DFT results

Ga2Te3 (Cc); r2SCAN+rVV10; elastic constant (C44) 17.1 GPa; elastic constant (C55) 17.9 GPa; elastic constant (C66) 22.5 GPa; elastic constant (C15) 6.8 GPa; elastic constant (C25) -6.8 GPa; elastic constant (C35) -1.9 GPa
Tl$_{3}$CuTe$_{2}$Se$_{6}$ (C2/m); r2SCAN+rVV10; states at the Fermi level 0.055 per eV per atom
Sb$_{2}$OF$_{8}$ (C2/m); r2SCAN+rVV10; volume 15.8 Å³/atom
Co$_{5}$Ga$_{4}$Ge (P4/mmm); r2SCAN; unscreened plasma energy of free electrons 4.35 eV; least unscreened plasma energy over polarisations 2.84 eV; sunlight absorbed by an opaque piece 47 %; daylight through a 10 nm film 29 %; mean interband ε2 from 800 to 2500 nm 24
Fr2Ga2As2O7 (Imm2); r2SCAN; mean Bader basin volume (Fr) 41.1 Å³; mean Bader basin volume (Ga) 9.0 Å³; mean Bader basin volume (As) 20.4 Å³; mean Bader basin volume (O) 16.9 Å³
Sc$_{2}$PdAl$_{6}$ (P$\bar{3}$m1); r2SCAN; states at the Fermi level 0.46 per eV per atom
Ca$_{8}$Ag$_{2}$Bi (C2/m); r2SCAN; states at the Fermi level 0.60 per eV per atom
Tl$_{2}$U$_{2}$O$_{7}$ (C2/m); r2SCAN shifted to the HSE06 gap; refractive index at 589 nm (along b) 2.06; refractive index at 589 nm (at 51° from a) 2.22; refractive index at 589 nm (at 29° from c) 2.24
CuBrCl (Cmc2$_{1}$); r2SCAN+rVV10; magnetic moment 0.00 μB/atom
Cs$_{3}$PaU$_{2}$As$_{6}$ (C2/m); HSE06; computed least direct gap 1.37 eV
KCeAuTe$_{3}$ (P2$_{1}$/m); r2SCAN+rVV10; sizes of spin moments (with spin-orbit coupling, Ce) 0.30 μB; net spin moment (with spin-orbit coupling) 0.00 μB per formula unit
RbPbCuBr$_{4}$ (P2$_{1}$/m); r2SCAN+rVV10; field gradient Vzz (Rb) -2.46 ×10²¹ V/m²; field gradient's asymmetry (Rb) 0.01; quadrupole coupling size (Rb) 7.94 MHz; highest NQR line (Rb) 3.97 MHz; field gradient Vzz (Pb) 14.4 ×10²¹ V/m²; field gradient's asymmetry (Pb) 0.83
LaScAg (P4/nmm); r2SCAN; field gradient Vzz (La) 0.37 ×10²¹ V/m²; field gradient's asymmetry (La) 0.00; quadrupole coupling size (La) 1.86 MHz; highest NQR line (La) 0.398 MHz; field gradient Vzz (Sc) 1.26 ×10²¹ V/m²; field gradient's asymmetry (Sc) 0.00
PrCuSi (P6$_{3}$/mmc); r2SCAN; formation energy -0.66 eV/atom
AgZn$_{8}$Ga$_{5}$ (I$\bar{4}$); r2SCAN; nearest neighbours (Zn–Zn) 2.50 Å; nearest neighbours (Zn–Ga) 2.52 Å; nearest neighbours (Ga–Ga) 2.67 Å; nearest neighbours (Ag–Zn) 2.71 Å
Na$_{2}$AgNiO$_{4}$ (P2/m); r2SCAN+U; electron density of states mass 1.7 m_e; effective density of conduction states at 300 K 5.5e+19 per cm³; distance to the next conduction band of its spin 0.21 eV; distance to the conduction bottom of the other spin 0.04 eV; hole mass 1.8 m_e; hole density of states mass 2.1 m_e